compound, space group, system, theory, remark, result
HfZrO4, "Pc, monoclinic", "defect pair of a W substitutional on Hf and a Sr substitutional on Hf (W_Hf–Sr_Hf), polar orthorhombic phase, Hf and Zr in alternate (001) planes, charge +1, spin 1/2, about C1 symmetry, nucleus: Zr with 7 O at 2.03 to 2.29 Å, 4.02 Å from the atom with the most spin", r2SCAN on HSE06 geometries, this charge is never the stable one, quadrupolar coupling constant of ⁹¹Zr 21.6 MHz; Voronoi atomic spin population ρ 0.008 electrons
monoclinic ZrO2, P21/c, "Mg on Zr's site next to a vacancy of O, charge +1, spin 1/2, on the O site with 3 Zr at a mean 2.09 Å, about C1 symmetry, nucleus: Zr with 7 O at 2.09 to 2.34 Å, 3.9 Å from the atom with the most spin", r2SCAN on HSE06 geometries, "this charge is never the stable one; the sign means little, as η is near 1", quadrupolar coupling constant of ⁹¹Zr -32.1 MHz